Simulation summary

PET-OMat-S (machine-learned potential) run on Ta₄TiV₃Fe₄ (P2/m) finished: ΔEf = -0.22 eV per atom
HSE06 run on Mg5PdIn (P4/mmm) finished: ΔEf = -0.34 eV per atom
LDA run on SiSeS (Pbcm), Pbcm chemical order, 67% hetero-pairs (remark: doubtful: it includes the strain energy of another functional's geometry) finished: ΔEf = -0.52 eV per atom
LDA run on Sn₅Ge₆C (P3m1) (remark: doubtful: it includes the strain energy of another functional's geometry) finished: ΔEf = 0.38 eV per atom